DFT results

amorphous As₂₅Se₇₀S₅ (at.%) by r²SCAN+rVV10 (remark: a learned potential made the glass) => phonon heat capacity Cv(100 K) in the harmonic approximation 0.231 kJ/(kg K), phonon heat capacity Cv(150 K) in the harmonic approximation 0.273 kJ/(kg K), phonon heat capacity Cv(200 K) in the harmonic approximation 0.295 kJ/(kg K), phonon heat capacity Cv(250 K) in the harmonic approximation 0.306 kJ/(kg K), phonon heat capacity Cv(300 K) in the harmonic approximation 0.313 kJ/(kg K), phonon heat capacity Cv(400 K) in the harmonic approximation 0.320 kJ/(kg K)
amorphous Co₈₆B₁₄ (at.%) by r2SCAN meta-GGA (remark: a learned potential made the glass) => phonon heat capacity Cv(100 K) in the harmonic approximation 0.230 kJ/(kg K), phonon heat capacity Cv(150 K) in the harmonic approximation 0.319 kJ/(kg K), phonon heat capacity Cv(200 K) in the harmonic approximation 0.370 kJ/(kg K), phonon heat capacity Cv(250 K) in the harmonic approximation 0.401 kJ/(kg K), phonon heat capacity Cv(300 K) in the harmonic approximation 0.420 kJ/(kg K), phonon heat capacity Cv(400 K) in the harmonic approximation 0.443 kJ/(kg K)